## Pca21-phase Hf0.5Zr0.5O2 doped with 3.12% Ga and 3.12% Sc (cation-site basis) and containing 1.56% compensating O vacancies (O-site basis), at zero stress, single quasirandom Hf15Zr15GaScO63 supercell without domain walls, tensor axes: 1 long axis, 3 along P (P = 0 in fluorite)
HSE results
remark: not checked against measurements
d33: -1.2 pm/V
d31: -4.1 pm/V
d32: -1.9 pm/V
d15: -3.8 pm/V
d24: 7.9 pm/V
piezoelectric strain coefficient d33,f of a laterally clamped film, along c: -2.84 pm/V

## Pca21-phase Hf0.5Zr0.5O2 doped with 6.25% Gd and 3.12% Ge (cation-site basis) and containing 1.56% compensating O vacancies (O-site basis), at zero stress, single quasirandom Zr15Hf14Gd2GeO63 supercell without domain walls, tensor axes: 1 long axis, 3 along P (P = 0 in fluorite)
LDA results
remark: not checked against measurements; functionals disagree widely
d33: -2.6 pm/V
piezoelectric strain coefficient d33,f of a laterally clamped film, along c: -3.61 pm/V

## polar orthorhombic (Pca21) HfO2 with Sr on 3.12% of the cation sites and W on 3.12% of the cation sites, stress-free, one quasi-random Hf30SrWO64 cell, single domain, axis 1 the long one and 3 along the polarization as counted from fluorite
HSE results
remark: not checked against measurements
d33: -1.9 pm/V
d31: -7.7 pm/V
d32: -1.1 pm/V
d15: -5.2 pm/V
d24: 5.8 pm/V
piezoelectric strain coefficient d33,f of a laterally clamped film, along c: -3.93 pm/V

## polar orthorhombic (Pca21) HfO2 with Y on 3.12% of the cation sites and V on 3.12% of the cation sites, stress-free, one quasi-random Hf30YVO64 cell, single domain, axis 1 the long one and 3 along the polarization as counted from fluorite
HSE results
remark: not checked against measurements
d33: -2.0 pm/V
d31: -7.6 pm/V
d32: -1.3 pm/V
d15: -8.3 pm/V
d24: 5.6 pm/V
piezoelectric strain coefficient d33,f of a laterally clamped film, along c: -3.91 pm/V